With r²SCAN, we obtain for Be<sub>4</sub>B<sub>6</sub>O<sub>12</sub>Se (I-43m) a r2SCAN-calculated ε<sub>inf</sub> of 3.13.
Calculations on HgBe<sub>3</sub>Te<sub>4</sub> (C2) with r²SCAN yield a r2SCAN-calculated ε<sub>inf</sub> of 8.05.
With r²SCAN, we obtain for lanthanum metaborate (LaB<sub>3</sub>O<sub>6</sub>) (Pca2<sub>1</sub>) a r2SCAN-calculated ε<sub>inf</sub> of 3.54.
With r²SCAN, we obtain for Cs<sub>8</sub>AuTl<sub>3</sub>In<sub>8</sub> (R-3c) a r2SCAN-calculated ε<sub>inf</sub> of 9.35.